Crystal & Space group & Method & Result \\
\hline
K$_{2}$Al$_{2}$As$_{2}$O$_{7}$ & P$\bar{3}$m1 & DFT-r2SCAN & heat of formation -2.33 eV/atom \\
C$_{7}$H$_{6}$CuIN$_{4}$ & C2 & r2SCAN+rVV10 & bulk modulus divided by modulus of rigidity 2.40; P-wave velocity V$_{P}$ 3.28 km s⁻¹; transverse acoustic velocity 1.70 km s⁻¹; Debye velocity 1.90 km s⁻¹; Debye temperature 248 K; minimum lattice contribution to the thermal conductivity 0.71 W/m·K \\